First-principles data

Calculations on the aqueous cleavage of the Si-Si bond of SiH(OH)-Si on an edge of a ten-atom silicon cage capped with H, as on a (100) face (a cluster model of silicon), by HF2⁻ with NH4⁺ (extra explicit H2O: 3, etchant: 1 mol/L, preassociated, mechanism: associative) with ωB97M-V/SMD//B3LYP-D4 (remark: this method missed its lab check; the change with temperature is unreliable) yield a Gibbs free energy barrier at 80 °C (largest rise from the reactants or any preceding minimum) of 72.4 kJ/mol and a lg(k/s⁻¹) per bond from Eyring theory at 80 °C and c(preassociated etchant) = 1 mol/L of 2.2. Calculations on out-diffusion of S at Si-terminated MnP-structured RhSi(011) (axis convention b < a < c, θ(S) = 1.3 nm⁻², hop from the preferred site 0–2.15 Å deep to the preferred adsorption site) with r²SCAN+rVV10 on rescaled rev-vdW-DF2 geometries (remark: not checked against measurements; metastable, as a structure with a displaced host atom lies over 1 eV lower; the saddle leads to a state with a displaced host atom; not the effective barrier, as the route passes a lower minimum that would trap the atom) yield an energy of the saddle point relative to the starting site, without zero-point energy of 0.15 eV. Calculations on Hf on Nb's site in NbC in Fm-3m with r2SCAN meta-GGA (remark: not checked against measurements) yield a dissolution energy of Hf with elemental bulk Hf and Nb as reference states of -0.96 eV. With rev-vdW-DF2//r²SCAN+rVV10, we obtain for the reaction GaCl3(g) + H* → GaCl2* + HCl(g) (exchange with a surface group; the two bonds swap partners) at a surface Ge atom on H-covered Ge(111) (1.25 nm² cell) (remark: not checked against measurements) a precursor-state adsorption energy before reaction (negative = bound) of -0.63 eV, an overall reaction energy, from separated reactants to separated products of -0.05 eV, an energy of reaction from isolated reactants to adsorbed products, before any product desorbs of -0.35 eV and an E_des (product) of 0.30 eV. With DD-r²SCAN + one-dimensional multiphonon theory with HSE06 coupling, we obtain for the F-vacancy pair (F(O)–v(In)) in c-indium sesquioxide (In site type: 6 × O at mean 2.19 Å, spin polarization 1 μB at q = +1 and 0 μB at q = 0) (remark: one charge is never the lowest (negative U); other routes probably dominate; such values missed their lab check badly, and real capture can be far faster) a direct MPE electron capture cross section at 300 K (initial charge +1) of 3.3e-17 cm². With r²SCAN+rVV10, we obtain for one HCl molecule in organosilicate glass (SiCOH) with CH3/Si = 1/3 (Si30C10O55H30 model) (single-cell bottleneck, center-to-nearest-atom distance 1.07 Å in the pristine glass, closest approach 1.76 Å between H and O) (remark: the glass is a bond-switching model; one of the path's saddles is unconfirmed, so the barrier may be too low; the top is approximate, as no saddle converged) a site-to-site jump distance across the barrier of 2.9 Å, a max. net displacement of a matrix atom in the diffusion jump of 1.9 Å, a barrier height of that single hop above the higher of its two minima, at coarser numerical settings of 0.01 eV and a single-jump Ea from the more stable side (coarser settings) of 0.54 eV. Calculations on the aqueous conversion of [Cr(NH3)(H2O)5]²⁺ (octahedral, quintet) to [Cr(NH3)(H2O)3]²⁺ (square planar, quintet) (balanced by liquid water) with PBE0-D3(BJ)/SMD//B3LYP-D4 with no outer waters (remark: not checked against measurements) yield a standard Gibbs free energy change at 25 °C of 9.2 kJ/mol. With PBE0-D3(BJ)/SMD//B3LYP-D4, we obtain for aqueous acid hydrolysis of the Si-H bond of Si(SiH3)F2-H, a cluster model of silicon, with H3O⁺ (3 additional explicit H₂O, etchant at 1 mol L⁻¹, associative reaction path) (remark: this method missed its lab check; probably too high, as the hydronium must stay beside the bond) a Gibbs free energy of association of the separated reactants into the reactant complex at 25 °C of 34.0 kJ/mol, a ΔG for forming the first intermediate, an adduct, from the separate reactants at 25 °C of 52.0 kJ/mol, a relative free energy at 25 °C of the adduct formed as the second intermediate, with the sum of the isolated reactants set to zero of 70.3 kJ/mol, a relative free energy of TS3 with respect to the isolated reactants (Si-H scission and H transfer, at 25 °C) of 90.8 kJ/mol and a relative Gibbs energy of the post-reaction complex (25 °C, separated reactants as zero) of -46.6 kJ/mol. With HSE06 on r²SCAN geometries, we obtain for a Zn atom (neighbours O at 1.85, 1.88 and 1.89 Å; nearest metal Zn at 2.73 Å; 2.55 Å from the defect) at an O vacancy with two H 3.0 Å away (charge +1; as H2; the missing O was bonded to 1 Ga and 2 Zn; the metals nearest to the vacant site are Ga at 1.8 Å, Zn at 2.6 Å, Zn at 2.8 Å, In at 3.1 Å and Ga at 3.7 Å) in amorphous InGaZnO4 of low density (4.75 g/cm³) (remark: a learned potential made the glass; the structure isn't a minimum in HSE06; this form is never the stable one in HSE06) an integrated s spin density within the atom's PAW sphere of 0.000 electrons, a spin-up minus spin-down p occupancy of the atom's PAW sphere of 0.003 electrons and a d spin density integrated over the atom's PAW sphere of 0.006 electrons. With rev-vdW-DF2, we obtain for interstitial hydrogen just below the Al/Ru-terminated (110) surface of RuAl (most favorable subsurface site in the top 2.15 Å for the most weakly adsorbed atom at a coverage of 10.5 H atoms per nm² (8 per supercell), the rest left on the surface) a Δz of H from the topmost clean-surface atoms (positive outward) of -1.36 Å, a H–Ru nearest-neighbour distance of 1.65 Å, a H–Al nearest-neighbour distance of 1.89 Å, a r(H···H) to the closest other H in the layer of 3.06 Å and a Bader charge of the hydrogen atom of -0.45 e. Calculations on the gas-phase ligand-exchange reaction MoO2Cl2 + BBr3 → MoO2BrCl + BBr2Cl with PBE0-D3(BJ)//ωB97X-D3(BJ) (remark: not checked against measurements) yield a relative enthalpy ΔH of the singlet TS in step 2 of 2 at 298 K (separated reactants as zero) of 15.7 kJ/mol. With rev-vdW-DF2, we obtain for the reaction Mo(N(CH3)2)2* + H* → Mo(N(CH3)2)* + HN(CH3)2* on Mo/Si-terminated tetragonal MoSi2(110) (remark: the saddle is only one stage's, and another may be higher; DFT didn't follow the whole path) a Mo–N distance in the transition state, breaking bond of 2.86 Å, a N-H separation at the saddle point for the nascent bond of 1.03 Å, a ν_imag of the transition state (magnitude, slab frozen) of 182 cm⁻¹, a net QTAIM charge on the adsorbate in the transition state of -0.14 e and a ZPE correction to Ea,fwd of 0.16 eV. Calculations on the gas-phase protolysis Pt(CH3)(NH2)2Cp + NH3 → Pt(NH2)3Cp + CH4 with transition-state theory with Eckart tunneling on PW6B95-D3(BJ)//ωB97X-D3(BJ) (remark: the same calculation in ωB97M-V missed its lab check on rates) yield a log10 rate constant (cm3 molecule-1 s-1, 100 °C, high-P limit) of -38.5, a log10 rate constant (cm3 molecule-1 s-1, 200 °C, high-P limit) of -33.4, a log10 rate constant (cm3 molecule-1 s-1, 300 °C, high-P limit) of -30.0 and a log10 rate constant (cm3 molecule-1 s-1, 400 °C, high-P limit) of -27.5. With PBEsol on r²SCAN geometries, we obtain for the recoil ejection of Hf from the surface of (-111) surface of monoclinic HfO2, hydroxylated with 2.3 terminal and 2.3 bridging OH groups per nm², after exchange of OH for Cl at 0.8 per nm² (surface-normal outward recoil, Hf with 6 Hf-O / 1 Hf-Cl bonds to the surface, 1.91 Å below the topmost atom, lateral cell 1.31 nm², 0 K) (remark: not checked against measurements) a frozen-geometry removal energy E_rem of neutral Hf of 24.84 eV. Calculations on the reaction N-SiI3* + NH3 → N-SiI2(NH2)* + HI (co-reactant's ligand exchange; following N-H* + SiI4 → N-SiI3* + HI; the grafted Si is bonded to one NH of the surface) on NH2/NH-terminated β-Si3N4(0001) (6.0 and 6.0 nm⁻², respectively) (cell area 1.50 nm²) with r²SCAN+rVV10 yield a zero-point energy correction to the activation barrier from the adsorbed state of -0.07 eV, a change in zero-point energy from the separated reactants to the transition state of 0.11 eV, a ΔZPE_ads (pre-reaction state) of 0.18 eV and a zero-point energy correction to the reaction energy (separated reactants to separated products) of -0.08 eV. With optB88-vdW on rev-vdW-DF2 geometries, we obtain for an ordered monolayer of the phosphonic acid C7H9O3P (R-PO(OH)2 → RPO3H* + ½ H2, R = benzyl) on pristine Ir(111) (remark: this kind of calculation missed its lab check) a most favourable monolayer density in terms of energy per molecule (of 3.93, 4.49 and 5.24) of 3.93 molecules/nm². With B3LYP-D4/C-PCM, we obtain for the second transition state in the aqueous cleavage of the Si-Si bond of Si(SiH3)3-SiH3 (a cluster model of silicon) by acid hydrolysis with H3O⁺ (3 further explicit waters, etchant at 1 mol/L, dissociative path; at this point: Si-O forms and H transfer) a distance between the central Si and the leaving Si of 3.107 Å, an unsigned wavenumber of the imaginary mode of 124 cm⁻¹, a Si-O distance (forming bond) of 2.421 Å and an angle between the forming bond and the leaving-group bond of 67 °. Calculations on an O atom (of a hydroxyl; neighbours In at 2.21 Å (which has 5 O), In at 2.25 Å (6 O), In at 2.45 Å (6 O); H at 0.975 Å; 0.98 Å from the defect) at interstitial H (charge +1; as a hydroxyl; nearest metals In at 2.6 Å, In at 2.6 Å, In at 2.6 Å, In at 2.7 Å and Zn at 2.8 Å) in amorphous In-Zn-O with In:Zn = 2:1 with r2SCAN meta-GGA (remark: such values missed their lab check; a learned potential made the glass; includes a lasting rearrangement of the glass) yield a ¹⁷O quadrupole coupling constant (C_Q) of -6.36 MHz and an electric field gradient asymmetry parameter of 0.33. With r²SCAN+rVV10//rev-vdW-DF2, we obtain for the reaction TiCpCl3* → TiCpCl2* + Cl* on Al-terminated Al3Ti(110) precovered with 17.1 H per nm² (supercell area of 1.4 nm²) (remark: the same calculation in rev-vdW-DF2 missed its lab check on clean surfaces' barriers; the layer rearranges into a higher form than its reference, and a lower one may exist; the search may have missed a lower arrangement of the layer; it binds differently on the clean surface) a coverage-induced shift of the transition-state energy from its clean-surface value, both relative to the gas phase of -0.55 eV. Calculations on substitutional S on the Si site in zincblende SiGe in F-43m (Td-symmetric defect with charge q = 0 in the ordered alloy) with RPBE at r²SCAN's lattice (remark: the cell may be too small; may depend on the cell's size and k-points) yield an interatomic distance d_S–Ge from the defect S, averaged over 4 adjacent Ge atoms of 2.521 Å. Calculations on the band of the in-plane vibration of H bonded to three Rh (the lower in wavenumber of 2 such; one mode per cell) at the reacting site before the step SiH3* → SiH2* + H* (earlier: SiH4 dissociates at its bond to H) on bare Rh(111) surface (1.0 nm² surface cell) with rev-vdW-DF2 (remark: such values missed their lab check in r2SCAN+rVV10; two H had left the Si atom beforehand, which the equation doesn't show) yield a harmonic vibrational wavenumber ν̃ of 626 cm⁻¹. Calculations on substitutional Ga on the P site in molybdenum phosphide in P-6m2 with PBEsol on r²SCAN geometries (remark: not checked against measurements) yield a dissolution energy of Ga with elemental bulk Ga and P as reference states of 1.59 eV. With DD-r²SCAN, we obtain for F on O's site next to interstitial H in α-quartz SiO2 in P3221 (net spin 1 μB at charge +1 and 0 μB at charge 0) (remark: one charge is never the lowest (negative U); such values missed their lab check) a reorganisation energy λ for q = +1, starting at the q = 0 equilibrium geometry of 2.46 eV and a reorganisation energy λ for q = 0, starting at the q = +1 equilibrium geometry of 4.46 eV. Calculations on P42/nmc-phase ZrO2 with 3.12% Sr cation substitution, charge-compensated by vacancies on 1.56% of O sites, plus uncompensated vacancies on another 1.56% of O sites (fully relaxed, single Zr31SrO62 SQS) with r²SCAN+rVV10 (remark: not checked against measurements) yield a smallest pseudocubic lattice constant of 5.100 Å, an intermediate pseudocubic lattice parameter of 5.100 Å and a longest pseudocubic lattice parameter of 5.191 Å.